Ta4GaGeC2 (space group P-6m2, hexagonal) / GGA-PBEsol / bulk modulus 215 GPa
TiPtSSe3 (space group P3m1, trigonal) / MACE-MPA-0 (machine-learned potential) (remark: doubtful: it includes the strain energy of another functional's geometry) / energy of formation -0.7 eV/atom
A15 Nb3Rh / optB88-vdW / density of states within about 0.2 eV of the Fermi level 0.822 states/eV per atom
Ti3Mo5 (space group P4mm, tetragonal) / GGA-PBEsol (remark: doubtful) / density of states within about 0.2 eV of the Fermi level 0.973 states/eV per atom
MoRuAu (space group I4mm, tetragonal) / HSE (remark: without LO-TO splitting) / top optical phonon 235 cm-1
Ca2AuO2Br (space group R-3m, rhombohedral) / HSE / calculated band gap 4.1 eV
Mg2CdO3 (space group P-3m1, trigonal), at a pressure of 2 GPa / HSE12 / calculated smallest direct gap 4.397 eV
caesium orthovanadate (Cs3VO4) (space group Imm2, orthorhombic) / GGA-PBEsol / mean electron mass 0.67 m_e